Simulation summary

m-ZrO₂, substitutional Ru impurity at the Zr site (Ru_Zr), total spin moment of 1 μB in the -1 charge state and 0 μB in the -2 charge state
functional: DFT-HSE06
remark: such values missed their lab check
energy released on relaxing charge state -1 from the equilibrium geometry of charge state -2 to its own: 0.94 eV
Huang–Rhys factor S for relaxation in charge state -1 from the geometry of charge state -2: 20
effective vibrational energy ħΩ of the charge -1 state along the -1/-2 configuration coordinate: 40 meV
energy released on relaxing charge state -2 from the equilibrium geometry of charge state -1 to its own: 0.86 eV
Huang–Rhys factor S for relaxation in charge state -2 from the geometry of charge state -1: 19
effective vibrational energy ħΩ of the charge -2 state along the -1/-2 configuration coordinate: 36 meV

initially bare amorphous HfO2, after adsorbing 0.8 HF per nm², reaction HF(g) → HF(surface, split or whole), 1.20 nm² cell
functional: HSE06//r2SCAN+rVV10
remark: not checked against measurements; one patch of a glass that a learned potential made
cumulative average reaction energy up to this coverage, starting from zero: -2.62 eV

gallium zinc oxide (amorphous, 5 Ga per 1 Zn), Ga atom (bonded to 4 O at 1.82 to 1.86 Å) (the highest in coupling of 3 such), defect-free, melt-quenched sample 1
functional: r2SCAN with semicore states
remark: such values missed their lab check; a learned potential made the glass
⁷¹Ga quadrupole coupling constant (C_Q): 11.3 MHz

loss of one H atom from adsorbed CH₃CH(CH₃)NCHCH₃ to the Ni/Si-terminated NiSi(111) surface, leaving CH₃CH(CH₃)NCCH₃* and H*
functional: optB88-vdW//rev-vdW-DF2
remark: not checked against measurements
ΔE of reaction with adsorbates at infinite separation: -0.13 eV

outward diffusion of O at the ferromagnetic Ni(111) surface, 2.1 O/nm², most stable site at 2.15–4.3 Å depth → most stable site at depth ≤ 2.15 Å
functional: rev-vdW-DF2
overall ΔE‡ (no ZPE correction): 1.25 eV
zero-point energy correction to the barrier: 0 eV
preexponential factor A at 300 °C: 5.5e+12 s⁻¹

aqueous half-reaction [RuF(OH)3(H2O)2] + H⁺ + e⁻ ⇌ [RuF(OH)2(H2O)3]
functional: LC-ωPBE-D3(BJ)/SMD//B3LYP-D4 with no outer waters
remark: the same calculation in ωB97M-V/SMD missed its lab check; the method's mean absolute error on like measurements is 0.44 V
standard reduction potential on the SHE scale: 0.63 V

the gas-phase dissociative ionization e⁻ + SeBr → Se + Br⁺ + 2 e⁻
functional: ωB97M-V//ωB97X-D3(BJ)
remark: not checked against measurements
minimum energy thermochemically required for the reaction at 0 K: 13.95 eV

T-phase (P42/nmc) Hf₀.₅Zr₀.₅O₂ (110) film with 6 layers of metal ions and vacuum on both sides, indexing cell 3.6 × 3.6 × 5.2 Å, alternate-plane Hf/Zr order, substitution per face: 1 NH for O per 26 Å²
functional: HSE06 on r2SCAN+rVV10 geometries
remark: not checked against measurements
energy of the parent bulk crystal relative to the bulk monoclinic (P21/c) phase: 124.8 meV per cation

AlN (P6₃mc, #186), ordered Sn-for-Al substitution (1 per 8 Al sites), wurtzite, charge-neutral Al₇SnN₈ supercell, space group P3m1, uniaxial tension along [0001], other stress components relaxed
functional: HSE06 on r2SCAN geometries
remark: not checked against measurements; earlier instabilities weren't tested
theoretical tensile strength (estimated at the strain of the r2SCAN stress peak): 29.9 GPa

alpha-Al₂O₃ (R3̄c, #167), substitutional Co impurity at the Al site (Co_Al), ground-state configuration in each charge state
functional: DFT-HSE06
remark: not checked against measurements
(0/-1) charge transition level above the VBM: 3.23 eV
shift per unit pressure of the (0/-1) defect level measured from the valence band edge, ET − EV: 37 meV/GPa
pressure coefficient of EC − ε(0/-1): 15 meV/GPa

the gas-phase reaction TiH(NMe2)3 → Ti(NMe2)3 + H
functional: PBE0-D3(BJ)
remark: not checked against measurements
reaction enthalpy for bond cleavage at 298 K: 271.0 kJ mol⁻¹
entropy change of the reaction at 298 K and 1 bar: 119 J/(mol K)

Ar–Ar pair (neutral atoms, isolated), lowest-energy electronic solution found, head-on encounter, energy as ECM
functional: scalar-relativistic CCSD(T)
remark: the same calculation in r2SCAN missed its lab check on noble gases' repulsion below 80 eV; less sure, as one determinant describes the pair poorly
classical turning point at 100 eV: 0.988 angstrom
classical turning point at 3000 eV: 0.2936 angstrom

clean RuAl(110), surface Ru atom (bonded to H, 6 Al and 4 Ru, and to C of the adsorbate; 0.1 Å above the adsorbate-free surface's top heavy atom) beside intact adsorbed HCHO, surface coverage 1.00 nm⁻²
functional: r2SCAN on r2SCAN+rVV10 geometries
initial-state Bader charge of Ru (no core hole): -1.50 e
net Bader charge of the core-ionized ruthenium atom, core-hole charge included: -1.41 e

amorphous InGaZnO₄ with a low mass density of 5.53 g cm⁻³, Ga atom (bonded to 4 O; 3.22 Å from the defect) at an O vacancy holding one H (charge -1; as H on metal; the missing O was bonded to 2 In and 1 Zn; nearest metals Zn at 1.7 Å, In at 1.7 Å, In at 2.3 Å, Zn at 3.2 Å and In at 3.3 Å)
functional: DFT-r2SCAN
remark: not checked against measurements; a learned potential made the glass; metals trap two of the electrons, and in HSE06 such forms are almost never as stable as charge +1; without the cell's charged background, about 0.2 eV higher per unit of positive charge; with the core hole its sign may differ
initial-state gallium 1s core-electron binding energy minus its mean value in the film without defects: -0.25 eV
initial-state Ga 1s core-level binding energy shift relative to the same atom in the defect-free structure: -0.01 eV

the reaction CHCHCHCHCH* + O* → CHCHCHCHC* + OH* on W(110)
functional: RPBE//rev-vdW-DF2
remark: not checked against measurements
ΔE of reaction with adsorbates at infinite separation: 0.61 eV

dissociation of an isolated TeCl(NCO) molecule into Te(NCO) and Cl⁻ upon capture of a free electron
functional: B2GP-PLYP-D3(BJ)//ωB97X-D3(BJ)
remark: not checked against measurements
minimum energy thermochemically required for the reaction at 0 K: -1.03 eV

amorphous indium gallium zinc oxide with an atomic ratio of In:Ga:Zn = 1:2:1, In atom (bonded to 5 O; 2.77 Å from the defect) at interstitial H (charge +1; as a hydroxyl; nearest metals Zn at 2.4 Å, Ga at 2.4 Å, In at 2.4 Å, Ga at 2.8 Å and In at 2.8 Å)
functional: DFT-r2SCAN
remark: not checked against measurements; a learned potential made the glass; without the cell's charged background, about 0.2 eV higher per unit of positive charge; with the core hole its sign may differ
initial-state indium 1s core-electron binding energy minus its mean value in the film without defects: 0.50 eV
initial-state In 1s core-level binding energy shift relative to the same atom in the defect-free structure: 0.15 eV

fluorite-type NiSi₂, migration of the O interstitial, path: the lowest for long-range travel
functional: DFT-PBEsol
remark: not checked against measurements
migration energy Em at ΔV/V0 = -1.5% (hydrostatic): 0.695 eV
migration energy Em at ΔV/V0 = +1.5% (hydrostatic): 0.775 eV
lowest migration barrier over all orientations under -2% biaxial strain in the (001) plane: 0.729 eV
lowest migration barrier over all orientations under +2% biaxial strain in the (001) plane: 0.811 eV
activation energy for migration in the most favorable orientation, uniaxially stressed along [100] to -1% strain: 0.746 eV
activation energy for migration in the most favorable orientation, uniaxially stressed along [100] to +1% strain: 0.750 eV

GaMe3 adsorbed on bare Mo(110), coverage 0.89 per nm², reacted: split into GaCH3 (on Mo) and 2 × CH3 (on Mo), 2 Ga-C bonds opened
functional: r2SCAN+rVV10
remark: this method missed its lab check; other products may be lower
reactive adsorption energy from the gas (negative if exothermic): -3.84 eV

TS of the oxidative addition Ir(CH₂CHCH₂)(CO)₂(g) + H₂(g) → IrH₂(CH₂CHCH₂)(CO)₂(g), singlet channel, step 1 out of 2
functional: ωB97X-D3(BJ)
interatomic distance for the H–H bond that undergoes cleavage: 0.77 angstrom
bond order (Mayer) of the cleaving H–H bond: 0.89
d(Ir–H) for the bond formed by the reaction: 2.34 angstrom
Ir-H Mayer bond order (bond formed by the reaction): 0.09

electron-attachment-induced fragmentation of vapor-phase WFCl₃ into WCl₃⁻ and neutral F
functional: B2GP-PLYP-D3(BJ)//ωB97X-D3(BJ)
remark: not checked against measurements
minimum energy thermochemically required for the reaction at 0 K: 3.36 eV

native-oxide model for ruthenium consisting of a disordered RuO₂ layer on Ru(0001) with 3.8 OH per square nanometre, tricarbonyl(trimethylenemethane)ruthenium adsorbed on a full inhibitor layer of butanethiol (bound by BuSH + OH* → C4H9S* + H2O; 3.8 per nm²), cell footprint 1.57 nm²
functional: transition-state theory on r2SCAN+rVV10
remark: not checked against measurements; one patch of a glass that a learned potential made; with estimated vibrations
Arrhenius activation energy of molecular desorption at 250 °C: 0.52 eV
log10 of the prefactor of molecular desorption in s⁻¹ at 250 °C: 17.6
log10 of the rate constant for non-dissociative desorption in s⁻¹ at 150 °C: 11.3
log10 of the rate constant for non-dissociative desorption in s⁻¹ at 250 °C: 12.5

regular O site near the interface between amorphous InGaZnO₄ and amorphous SiO₂ on top of it, model 2, 3.4 Å into the amorphous InGaZnO4 from interface 2, total charge +1, reaction: O-H → H on another O, sought towards the channel's middle
functional: DFT-HSE06
remark: one path at one site in one model; an end point may not be fully relaxed; not checked against measurements
forward barrier height: 0.51 eV

cyclo[CH₂CH₂CH₂CHCH] adsorbed on Si-terminated C54-TiSi₂(111)
functional: rev-vdW-DF2
remark: this method missed its lab check
adsorbate binding energy (negative = attractive): -0.78 eV
ΔE_form (ref. CH₄(g) and H₂(g)): 4.03 eV

Ru interstitial in a-HfO₂, charge state +4, averaged over the lowest-energy site in each cell
functional: DFT-r2SCAN
remark: a learned potential made the glass
q_Bader(Ru): 1.81 e
net spin magnetization: 2 μ_B

indium zinc oxide (amorphous, 1 In per 3 Zn), O atom (neighbours Zn at 1.86 Å (which has 4 O), Zn at 1.88 Å (3 O), Zn at 1.94 Å (4 O); 3.07 Å from the defect) at an O vacancy (charge +1; the missing O was bonded to 4 Zn; nearest metals Zn at 1.7 Å, Zn at 2.0 Å, Zn at 2.4 Å, Zn at 2.5 Å and Zn at 3.4 Å)
functional: LAK on r2SCAN geometries
remark: not checked against measurements; a learned potential made the glass; this form is never the stable one in HSE06
Fermi contact coupling A_iso of ¹⁷O: -46.9 MHz
smallest-magnitude ¹⁷O A-tensor principal component: -36.4 MHz
¹⁷O hyperfine principal value (intermediate in magnitude): -36.7 MHz
principal ¹⁷O HFCC (largest in magnitude): -67.7 MHz

the aqueous cleavage of the Si-O bond of Si(OSiH3)2(OH)-OSiH3 (a cluster model of SiO2) by HF2⁻, 3 further explicit waters, etchant at 1 mol/L, associative path
functional: LC-ωPBE-D3(BJ)/SMD//B3LYP-D4
remark: this method missed its lab check
ΔGPC relative to isolated reactants (T = 25 °C): 30.1 kJ mol⁻¹

bare Ru(0001), reaction CoCp2 → C10H9Co* + H* (by C-H scission; CoCp2 = bis(cyclopentadienyl)cobalt), 1.01 nm² cell
functional: rev-vdW-DF2//r2SCAN+rVV10
remark: not checked against measurements
ΔE_rxn (separated reactants → adsorbed products): -2.33 eV

Si substituting for Sc at the Σ11 (113)[1-10] symmetric tilt grain boundary in L12 Al3Sc, boundary loaded with 0.9 solute atoms per nm²
functional: DFT-r2SCAN
remark: not checked against measurements
ΔE_seg, most stable site, referenced to the like site in bulk Al₃Sc (negative for binding): -1.36 eV

neutral Ni atom interacting with a neutral Ta atom in vacuum, minimum-energy electronic state among those found
functional: scalar-relativistic r2SCAN
energy separation of the two lowest-lying electronic configurations found at an internuclear distance of 1 Å: 0.39 eV
energy separation of the two lowest-lying electronic configurations found at an internuclear distance of 1.1 Å: 0.01 eV
energy separation of the two lowest-lying electronic configurations found at an internuclear distance of 1.2 Å: 0.10 eV
energy separation of the two lowest-lying electronic configurations found at an internuclear distance of 1.3 Å: 0.01 eV
energy separation of the two lowest-lying electronic configurations found at an internuclear distance of 1.4 Å: 0.13 eV
energy separation of the two lowest-lying electronic configurations found at an internuclear distance of 1.5 Å: 0.18 eV

reaction of adsorbed BH₃ with adsorbed Cl to give adsorbed BH₂ and adsorbed HCl on Rh(111) pre-covered with 6.0 Cl atoms per nm², 1.01 nm² of surface per periodic cell
functional: rev-vdW-DF2
remark: this method missed its lab check on clean surfaces' barriers; the barrier may be too high, as the path starts above the reactants' lowest state; the layer rearranges into a higher form than its reference, and a lower one may exist; only an estimate, as no saddle converged
activation barrier with respect to the separately adsorbed reactants: 1.13 eV
Ea of the reverse step, with the products adsorbed apart as the reference: 0.82 eV

gaseous N(CH3)3, N₂ bath gas at 100 Pa, reactant at 10 Pa
functional: unimolecular rate theory on r2SCAN-D4//PBE0-D3(BJ)
remark: the same calculation in ωB97M-V missed its lab check on main-group rates
common logarithm of the upper bound to the total one-step unimolecular thermal decomposition rate in s⁻¹ at 100 °C: -20.7
common logarithm of the upper bound to the total one-step unimolecular thermal decomposition rate in s⁻¹ at 200 °C: -12.2
common logarithm of the upper bound to the total one-step unimolecular thermal decomposition rate in s⁻¹ at 300 °C: -6.7
common logarithm of the upper bound to the total one-step unimolecular thermal decomposition rate in s⁻¹ at 400 °C: -3.1
lower bound on the temperature at which the total one-step unimolecular decomposition rate reaches 0.01 s⁻¹: 440 °C